wurtzite aluminium nitride (#186), zirconium–carbon defect pair (Zr(Al)–C(N)), charge +1, spin 1/2, about C3v symmetry, nucleus: Al with 4 N at 1.89 Å, 4.26 Å from the atom with the most spin, mean of 6 alike | HSE06 hybrid DFT (remark: the isotropic part lacks core polarization) | a_iso(²⁷Al): 0.12 MHz | axial part b of the aluminum-27 hyperfine interaction (A∥ = A_iso + 2b): 0.54 MHz